First-principles data

1. (111)-oriented face-centered cubic gold surface, t_film = 18.8 Å: PBEsol mean distance to the nearest neighbour 2.883 Å, distance between the film's outermost nuclei 16.55 Å, shortest distance between two atoms 2.880 Å
2. tungsten disulfide, neutral missing W atom (VW) in a sheet, 36-atom supercell at +1.2% equibiaxial in-plane strain, tungsten-rich environment: PBEsol formation energy 6.97 eV
3. lead selenite, 2D slab: HSEsol theoretical band gap 4.88 eV
4. Cd4Se3Te (space group P3m1), I substituting for Se (site 1 of 3), under +2.4% of biaxial strain in the (0001) plane, 1 in 12: PBE lattice constant a 4.568 Å, lattice constant c 14.56 Å, mean distance from the doped site to its 4 nearest neighbours 3.101 Å, change in volume per atom 1.812 %
5. sodium chloride, thin (110)-oriented layer, roughly 8 angstroms thick: LAK electron affinity 1.72 eV
6. (11-20)-oriented L11 NiCu surface, t_film = 8.8 Å: PBE density of states within about 0.2 eV of the Fermi level 1.076 states/eV per atom, spin polarisation near the Fermi level -53.12 %, largest spin moment on one atom 0.448 μB
7. half-Heusler YNiBi (space group F-43m), Se on the Bi site (SeBi), 1/8 substitution: PBEsol substitution energy -0.08 eV
8. (001)-oriented ZrTa2C3 surface (space group I4/mmm), t_film = 20.3 Å: PBEsol work function 3.74 eV
9. WMoN2 (space group P3m1): LDA density of states within about 0.4 eV of the Fermi level 0.373 states/eV per atom
10. Au4BrCl3 (space group Imm2): PBE formation energy -0.24 eV per atom
11. MgCd4HgSeS5 (space group Cm): SevenNet-0 (machine-learned potential) shear modulus (Hill average) 13.92 GPa, Young's modulus (Hill average) 38.14 GPa, highest zone-centre vibration of the computed cell 313.5 cm⁻¹, energy of mixing from MgCd4HgSe6 and MgCd4HgS6 in the Cm structure 7.103 meV/atom, Poisson's ratio (Hill average) 0.370, longitudinal speed of sound in a polycrystal 3.764 km/s
12. Mn2SeTe (space group P4mm): rev-vdW-DF2 volume 20.1 Å³ per atom